{"formula": "2×1-reconstructed Si(100) slab with both atoms of every dimer singly H-terminated", "case": "O atom (in C5H13AlO; bonded to C and Al, and to Si of the surface) of reacted AlMe2(OiPr) (inserted into a surface Si-Si bond), surface coverage 0.85 nm⁻²", "xc": "r2SCAN ΔSCF on r2SCAN+rVV10 geometries", "remark": "its lab check passed, but had no case like this; other products may be lower", "BE(O 1s) relative to E_vac of the surface prior to adsorption (single-line experimental calibration) [eV]": 537.65}
{"formula": "OH-terminated amorphous InGaZnO₄ (6.9 OH nm⁻²)", "case": "surface O atom (bonded to 2 H and 2 Zn; donating an H bond to F, donating an H bond to O; 0.1 Å below the adsorbate-free surface's top heavy atom) beside intact adsorbed WF6, surface coverage 0.86 nm⁻²", "xc": "r2SCAN ΔSCF on r2SCAN+rVV10 geometries", "remark": "its lab check passed, but had no case like this; one small patch, and a learned potential made the glass; the surface is metastable, as it has a lower form; a bond of the surface opens", "BE(O 1s) relative to E_vac of the surface prior to adsorption (single-line experimental calibration) [eV]": 538.55, "binding energy offset of the oxygen 1s photoemission peak from the substrate's own peak [eV]": 4.00, "O 1s core-level shift excluding final-state screening, relative to the same line of the substrate [eV]": 2.27, "final-state (screening) contribution to the O 1s binding energy shift from the substrate line [eV]": 1.73}
{"formula": "hydroxylated monoclinic HfO2(-111), with 2.3 terminal OH and 2.3 bridging OH per nm²", "case": "O atom (in CHO2; bonded to C, and to Hf of the surface; one of 2 alike) of reacted HCOOH (split into CHO2 (on Hf) and H (on O)), coverage 0.76 per nm²", "xc": "HSE06 ΔSCF on r2SCAN+rVV10 geometries", "remark": "its lab check passed, but had no case like this; other products may be lower", "BE(O 1s) relative to E_vac of the surface prior to adsorption (single-line experimental calibration) [eV]": 537.46, "binding energy offset of the oxygen 1s photoemission peak from the substrate's own peak [eV]": 2.27}
{"formula": "bare, unpassivated (110) RuAl", "case": "O atom (bonded to H and C, and to Ru of the surface) of intact adsorbed EtCOOH, surface coverage 1.00 nm⁻²", "xc": "r2SCAN ΔSCF on r2SCAN+rVV10 geometries", "remark": "its lab check passed, but had no case like this", "O 1s BE (vs. EF, one-point calibration to experiment) [eV]": 533.19}